Calculations on Cu3F8 in P21/c with r2SCAN yield an elastic constant (C11) of 36.0 GPa, an elastic constant (C12) of 28.9 GPa, an elastic constant (C13) of 55.3 GPa, an elastic constant (C22) of 61.8 GPa, an elastic constant (C23) of 50.3 GPa and an elastic constant (C33) of 144 GPa.
Calculations on Hf5CoSn3 in P6_3/mcm, no. 193 with r²SCAN with spin–orbit coupling yield an orbital moments (spins along c, Co) of 0.094 μB and an orbital moments (spins along a, Co) of 0.076 μB.
Calculations on Ac5Pd2O12 in C2/m, no. 12 with HSE06 yield a theoretical band gap of 0.06 eV.
Calculations on C6H5F3N2OS in Pnma, no. 62 with r²SCAN+rVV10 yield an energy above hull of 234 meV/atom, a cohesive energy of 4.78 eV/atom and a density of 1.84 g/cm³.
With r2SCAN, we obtain for CaY3Zn2 in P4/mmm a states at the Fermi level per eV per atom of its element (Ca 3d) of 0.69, a states at the Fermi level per eV per atom of its element (Y 4d) of 1.28 and a states at the Fermi level per eV per atom of its element (Zn 3d) of 0.021.
Calculations on Mg4IrIn3 in P4/mmm, no. 123 with r2SCAN yield a resistivity times mean free path along worst axis of 12.7 ×10⁻¹⁶ Ω m².
With r2SCAN, we obtain for K2NiP2 in Cmcm, no. 63 a bulk over shear modulus of 1.72, a longitudinal sound speed of 4.22 km/s, a transverse sound speed of 2.41 km/s, a mean sound speed of 2.68 km/s, a Debye temperature of 275 K and a minimum lattice thermal conductivity of 0.60 W/(m K).
Calculations on FeAu2CrS4 in P-3m1 with r2SCAN yield an elastic constant (C11) of 119 GPa, an elastic constant (C12) of 44.0 GPa, an elastic constant (C13) of 69.2 GPa, an elastic constant (C33) of 350 GPa, an elastic constant (C44) of 20.5 GPa and an elastic constant (C14) of 1.0 GPa.